DFT results

Within r²SCAN, Hf<sub>2</sub>W<sub>2</sub>C<sub>3</sub> (No. 12) is found to have an unscreened Drude ħω_p of 4.31 eV, a lowest principal unscreened plasma frequency of 3.72 eV, a position of the lowest plasmon resonance of 22.96 eV, a solar absorptance of an opaque sample of 48 %, a light transmittance τ<sub>v</sub> of a 10 nm layer of 29 % and a hyperbolic bandwidth of 0.00 eV.
Within r²SCAN, LaYInAl (No. 99) is found to have an unscreened Drude ħω_p of 3.55 eV, a lowest principal unscreened plasma frequency of 3.15 eV, a position of the lowest plasmon resonance of 12.27 eV, a LSPR quality factor −ε′/ε″ (λ = 633 nm) of 0.18, a solar absorptance of an opaque sample of 39 % and a light transmittance τ<sub>v</sub> of a 10 nm layer of 19 %.
Within r²SCAN, Sc<sub>2</sub>IrPtAl<sub>4</sub> (No. 38) is found to have an unscreened Drude ħω_p of 4.15 eV, a lowest principal unscreened plasma frequency of 3.60 eV, a position of the lowest plasmon resonance of 16.90 eV, a LSPR quality factor −ε′/ε″ (λ = 633 nm) of 0.14, a solar absorptance of an opaque sample of 43 % and a light transmittance τ<sub>v</sub> of a 10 nm layer of 28 %.
Within r²SCAN, Zr<sub>6</sub>NiIr<sub>5</sub> (No. 71) is found to have an unscreened Drude ħω_p of 4.57 eV, a lowest principal unscreened plasma frequency of 3.75 eV, a position of the lowest plasmon resonance of 14.59 eV, a LSPR quality factor −ε′/ε″ (λ = 633 nm) of 0.15, a solar absorptance of an opaque sample of 39 % and a light transmittance τ<sub>v</sub> of a 10 nm layer of 34 %.
Within r²SCAN, Cu<sub>2</sub>FeAl (No. 123) is found to have an unscreened Drude ħω_p of 4.05 eV, a lowest principal unscreened plasma frequency of 2.19 eV, a position of the lowest plasmon resonance of 18.10 eV, a LSPR quality factor −ε′/ε″ (λ = 633 nm) of 0.46, a solar absorptance of an opaque sample of 37 % and a light transmittance τ<sub>v</sub> of a 10 nm layer of 18 %.
Sr2MgPd4Si3 (P-4m2) was studied in r²SCAN, where its unscreened Drude ħω_p equals 4.49 eV, its lowest principal unscreened plasma frequency equals 3.71 eV, its position of the lowest plasmon resonance equals 13.02 eV, its LSPR quality factor −ε′/ε″ (λ = 633 nm) equals 0.83, its solar absorptance of an opaque sample equals 35 % and its light transmittance τ<sub>v</sub> of a 10 nm layer equals 44 %.
Zr<sub>4</sub>BN<sub>2</sub> (No. 63) was studied in r²SCAN, where its unscreened Drude ħω_p equals 2.87 eV, its lowest principal unscreened plasma frequency equals 2.59 eV, its position of the lowest plasmon resonance equals 17.34 eV, its solar absorptance of an opaque sample equals 47 %, its light transmittance τ<sub>v</sub> of a 10 nm layer equals 31 % and its hyperbolic bandwidth equals 0.00 eV.
Within r2SCAN+rVV10, Ca<sub>2</sub>InBi<sub>4</sub> (No. 139) is found to have an unscreened Drude ħω_p of 6.32 eV, a lowest principal unscreened plasma frequency of 3.74 eV, a position of the lowest plasmon resonance of 12.00 eV, a LSPR quality factor −ε′/ε″ (λ = 633 nm) of 1.2, a solar absorptance of an opaque sample of 26 % and a light transmittance τ<sub>v</sub> of a 10 nm layer of 35 %.